Calculated properties

r2SCAN run on Cu4LaY5 [P4/mmm] finished: bulk modulus = 57 GPa